With rev-vdW-DF2, we obtain for the reaction SiHCl3* → SiHCl2* + Cl* on Si-terminated Mo3Si(110) precovered with 8.9 Cl per nm² (1.35 nm² cell) (remark: not checked against measurements; the layer rearranges into a higher form than its reference, and a lower one may exist) a ΔE_r (each adsorbed species calculated separately) of 1.99 eV.
Calculations on the reaction Al(CH3CH(CH2)CH3)(CH3)* → Al(CH3CH(CH2)CH3)* + CH3* on Al-terminated D023-ZrAl3(110) with rev-vdW-DF2 (remark: this method puts whole depositions too far uphill) yield a ΔE_r (each adsorbed species calculated separately) of -0.05 eV.
Calculations on the reaction TiCp2* + H* → Ti(Cp)* + CpH* on Si-terminated TiSi(210) (axes b < c < a) with RPBE//rev-vdW-DF2 (remark: this method puts whole depositions too far uphill; the surface itself rearranges) yield a ΔE_r (each adsorbed species calculated separately) of 0.27 eV.
Calculations on the etch step (*Ge)(*GeH)GeBr2 + Br(g) → (*Ge)GeBr3 + *GeH• (Br• breaking the Ge-Ge chain bond; once the site has reacted with 1 HBr) on Ge(110), with one H on each top Ge atom (1.36 nm² cell) with RPBE//r²SCAN+rVV10 (remark: not checked against measurements; other bonds change too; without the halogen atom's spin-orbit coupling) yield a ΔE from the separated reactants to the product of -2.15 eV.
With r²SCAN+rVV10//rev-vdW-DF2, we obtain for the surface reaction SiBr2CH3_ads → SiBrCH3_ads + Br_ads on single-crystal Mo(110) (remark: not checked against measurements) a ΔE_r (each adsorbed species calculated separately) of -2.30 eV.
Calculations on splitting of chemisorbed HF into fluorine and hydrogen adatoms on Ru(0001) pre-covered by fluorine at 11.8 atoms/nm² (supercell area of 1.02 nm²) with r²SCAN+rVV10//rev-vdW-DF2 (remark: not checked against measurements; an adsorbed state may be short-lived) yield a ΔE_r (each adsorbed species calculated separately) of 1.38 eV.
Calculations on HCO* dissociation to CH* + O* on the Ti5Si3(0001) surface exposing both Si and Ti with optB88-vdW//rev-vdW-DF2 (remark: not checked against measurements; the program warned about an electronic state; an adsorbed atom has sunk below the surface) yield a ΔE_r (each adsorbed species calculated separately) of -2.64 eV.
With optB88-vdW//rev-vdW-DF2, we obtain for the dissociation of adsorbed BH3 into adsorbed BH2 and H on B-precovered Rh(211) (10.3 B atoms per nm²) (supercell area of 1.07 nm²) (remark: not checked against measurements) a ΔE_r (each adsorbed species calculated separately) of -0.40 eV.